Calculated properties

When AgZnAsO4 in I-4, no. 82 is calculated with DFT-PBEsol, the computed smallest direct gap is 1.331 eV. We ran DFT-PBEsol on HfGe5N8 in F-43m, no. 216 and found that its mean electron mass is 0.20 electron masses. When HfNi4Pt in F-43m is calculated with SevenNet-l3i5 (machine-learned potential) (remark: without LO-TO splitting), the top optical phonon is 373 cm⁻¹. When Zn3Ag5Al4 in Cm, no. 8 is calculated with SevenNet-l3i5 (machine-learned potential), the energy of formation is -0.07 eV per atom. When Pd2AgAs in Fm-3m, no. 225 (at the lattice parameters of Pd2AgSb) is calculated with GAM, the computed band gap is 0.00 eV. When BaLaN in P4/nmm, no. 129 is calculated with DFT-HSE06, the volume is 33.2 Å³ per atom. When InScAl3Sb5 in Imm2, no. 44 is calculated with DFT-r2SCAN, the energy of formation is -0.31 eV per atom. We ran DFT-HSE06 on Ta4NiAl in I422, no. 97 (at the lattice parameters of Zr4NiAl) and found that its density of states within about 0.2 eV of the Fermi level is 0.668 states/eV per atom.